Calculated properties

Task: estimate the PET-MAD-S 1.6 (machine-learned potential) result for Pt2CuLi (Fm-3m).
Answer: ΔH_f -0.4 eV per atom

Task: estimate the SevenNet-0 (machine-learned potential) result for W6GeSi (Pm-3).
Answer: minimum optical phonon frequency ω_min at the Γ point (imaginary modes negative) 67.34 cm^-1

Q: What does SCAN give for Ta₃In (P4/mmm) (+1.6% [001] uniaxial strain)?
A: The density of states N(E) averaged over approximately E_F ± 0.2 eV is 0.530 states/eV per atom and the avg. Fermi velocity v_F is 3.849 10⁵ m/s.

Q: What does DFT-PBEsol give for ZrNiSi (P6₃mc)?
A: The calculated VBM–CBM gap is 0.0 eV.

Q: What does HISS+SOC give for In₂SnGeTe₄ (P2/m)?
A: The V/N is 29 Å3/atom.

Task: estimate the DFT-HSE06 result for Y2Al (I4/mcm).
Answer: calculated VBM–CBM gap 0.0 eV

Task: estimate the DFT-PBEsol result for BaSr (P3̄m1).
Answer: unit-cell edge length a 4.250 Å, c 14.05 Å, calculated density 3.399 g/cm^3 and mean distance to the closest neighbouring atom 4.238 Å

Q: What does DFT-PBEsol give for HfZr2O6 (P-31m)?
A: The reciprocal of the direction-averaged inverse hole effective mass is 1.048 m₀, the Voigt–Reuss–Hill shear modulus is 102.5 GPa, the modulus of elasticity (Hill average) is 263.4 GPa, the single-crystal elastic constant C11 is 371.0 GPa and the single-crystal elastic constant C12 is 174.7 GPa.